DFT results

We ran RPBE on Ag→Ir substitution (Ag in place of Ir) at the Σ3 (111)[1$\bar{1}$0] symmetric tilt GB in CsCl-structure IrAl (one solute atom per 0.62 nm²) (remark: not checked against measurements) and found that its segregation energy from a substitutional site in bulk IrAl (negative if bound) (most stable site) is -0.82 eV.